{"formula": "Ni2PdRuB2", "sg": "Fmm2", "xc": "SevenNet-0 (machine-learned potential)", "energy of formation [eV per atom]": -0.18}